Within LDA, a neutral missing cesium atom (10-fold site) in ordered Cs2S0.5Se0.5 (R-3m) (24-atom host supercell, chemical potentials taken from the elemental phases) (remark: doubtful: it includes the strain energy of another functional's geometry) is found to have an E_f of 2.68 eV.

A neutral missing selenium atom (next to 4 Ni) in PdNi5Se8 (I-4m2) (28-atom host supercell, chemical potentials taken from the elemental phases) was studied in r2SCAN, where its E_f equals 1.78 eV.